First-principles data

Compound	System	Method	Remark	Titanium 2p3/2 core-electron binding energy shift (ΔCEBE) from the same level in the substrate [eV]
bare, unpassivated (100) TiN	surface Ti atom (bonded to 5 N, and to N of the adsorbate; level with the adsorbate-free surface's top heavy atom; one of 2 alike) beside intact adsorbed Hf(NMe2)4, θ = 0.86 nm⁻²	RPBE ΔSCF on r²SCAN+rVV10 geometries	its lab check passed, but had no case like this	0.14